Calculated properties

| Compound | Symmetry | Case | Method | Remark | Result |
|---|---|---|---|---|---|
| ordered Sc₀.₅In₀.₅N | R-3m | - | DFT-PBE | - | lowest optical phonon at the zone centre (negative if imaginary) 124.2 cm⁻¹ |
| Al3P2As | P3m1 | -1.2% biaxial strain in the (0001) plane | DFT-PBEsol | - | calculated band gap 1.09 eV |
| SnCdO2 | P4mm | - | DFT (LDA) | doubtful: it relaxed to a cell whose proportions differ from the given one's by over 8% | volume 15.8 Å³ per atom |
| MoSnZr₂Te₈ | P2/m | - | DFT (LDA) | not the ground state | density of states within about 0.4 eV of the Fermi level 0.567 states/eV per atom; largest spin moment on one atom 0.000 μB |
| ZrAlMo4N6 | P-3m1 | - | DFT-PBEsol | - | formation energy -0.81 eV per atom |
| MoSbBr | P-6m2 | - | DFT (LDA) | doubtful: it includes the strain energy of another functional's geometry | formation energy -0.04 eV per atom |
| In₂Zn₂O₅ | P6₃/mmc | - | DFT-PBEsol | - | formation energy -1.50 eV per atom |
| Zr₂YNaO₆ | Amm2 | at 3 gigapascals | DFT-PBE | - | hole mass (harmonic mean over directions) 1.730 m_e |